Calculated properties

HfZrSnSeS5, two-dimensional (2D) nanosheet | PBEsol | average nearest-neighbor distance ⟨d_NN⟩ 2.533 Å | geometric thickness (center to center of the outermost atoms) 3.117 Å | a 3.635 Å | b-axis lattice constant 19.07 Å | mean separation ⟨d⟩ between selenium and its 3 closest neighbors 2.675 Å | mean separation ⟨d⟩ between sulfur and its 3 closest neighbors 2.558 Å
SnBiSbS4, neutral point defect Bi_Sb in a sheet, 28-atom cell, from the pure elements | r2SCAN | formation enthalpy -0.52 eV
W2Ta [P-3m1], (10-10) surface, 7.9 Å film | PBE | workfunction 4.28 eV
Fe2AlB2 MAB phase, neutral point defect Al_Fe, 25-atom cell | PBE | DOS within ~0.4 eV of E_F 0.400 states/eV per atom | spin polarization near the Fermi level -10.33 % | total magnetic moment per cell 10.93 Bohr magnetons | largest atomic spin magnetic moment 1.311 Bohr magnetons
Ba4Hf2Zr2S11O [I4/mmm] | PBE (remark: doubtful: the cell and its end members may not have kept one structure) | Ba2HfZrO6–Ba2HfZrS6 mixing energy (P4/mmm endmembers as reference) 9.237 meV per atom
AlSc2N3 [I4/mmm], (001) surface, 13.1 Å film | PBEsol | valence band maximum below the vacuum level 2.87 eV
CdI2-type FeBr2 [P-3m1], sheet, 2 layers | PBEsol | DOS within ~0.2 eV of E_F 0.936 states/eV per atom | spin polarization near the Fermi level -100 % | largest atomic spin magnetic moment 3.545 Bohr magnetons
AgCu4Al5 [Cm], neutral point defect V_Cu (next to 2 Ag, 7 Al and 3 Cu), 30-atom cell | PBEsol | avg. 1NN radial relaxation around the defect (+ outward, − inward) -0.034 Å | maximum displacement of a host atom from its unrelaxed position 0.111 Å
ordered ZrGe0.5Si0.5O4 [I-4], neutral point defect V_O (next to 1 Ge), 24-atom cell | RPBE | calculated maximum bandgap in the neighbourhood of the Fermi energy 2.780 eV | calculated occupied-unoccupied gap 2.780 eV
Hf6O [P-31c], neutral O vacancy, 42-atom cell | r2SCAN | avg. 1NN radial relaxation around the defect (+ outward, − inward) -0.006 Å | maximum displacement of a host atom from its unrelaxed position 0.013 Å
BeZnO2 [P3m1], (11-20) surface, 4.5 Å film | PBE | average nearest-neighbor distance ⟨d_NN⟩ 1.668 Å | film thickness measured between the outermost atomic centers 3.224 Å | shortest interatomic distance 1.537 Å
ordered AlAs0.5Sb0.5 [P3m1], (11-20)-oriented surface, 8.4 Å film | PBEsol | electron affinity χ 3.88 eV
NbSiC2 [R3m] | WC | DOS within ~0.4 eV of E_F 0.389 states/eV per atom
ScInAl2O6 [R3] | LDA | calculated energy band gap 3.55 eV
InAlN2 [Cm], (010) surface, 5.0 Å film | PBEsol | calculated energy band gap 0.80 eV [experiment: Al0.5In0.5N (alloy, wurtzite, P63mc): optical gap = 2.56 eV (film, sputtered on sapphire, degenerate n-type 10^20-10^21 cm-3, Burstein-Moss shifted)]
MnP-type NiSi [Pnma], (100) surface, 10.2 Å film | PBEsol | DOS within ~0.2 eV of E_F 0.430 states/eV per atom
TaWC [P3m1], (11-20) surface, 7.7 Å film | PBE | workfunction 3.93 eV
6H-zinc sulphide, neutral point defect V_S (site 1 of 3), 36-atom cell | PW91 | calculated maximum bandgap in the neighbourhood of the Fermi energy 1.988 eV | calculated occupied-unoccupied gap 1.988 eV [experiment: undoped ZnS (6H, P63mc): band gap = 3.84 eV]
CaCdC2O6 [R-3] | SevenNet-0 (machine-learned potential) | CaCO3–CdCO3 mixing energy (R-3c endmembers as reference) 0.802 meV per atom
ordered HfTa0.5Nb0.5N2 [P3m1], neutral point defect V_N (next to 3 Hf and 3 Ta), 32-atom cell, from the pure elements | RPBE (remark: doubtful: it includes the strain energy of another functional's geometry) | formation enthalpy 2.96 eV
Mo3Ni [Pm-3m], (111) surface, 4.4 Å film | PBE | DOS within ~0.2 eV of E_F 1.103 states/eV per atom
PdMg3 [Pm-3m], (111)-oriented surface, 12.0 Å film | SevenNet-0 (machine-learned potential) | γ_surf 0.68 J m-2
ScAl3C3 [P6_3/mmc], neutral point defect V_C (5-fold site), 42-atom cell, from the pure elements | PBEsol (remark: doubtful) | formation enthalpy 2.41 eV
Cs2TeBrCl5 [I4mm] | r2SCAN (remark: doubtful: it includes the strain energy of another functional's geometry) | Cs2TeCl6–Cs2TeBr6 mixing energy (Fm-3m endmembers as reference) 2.487 meV per atom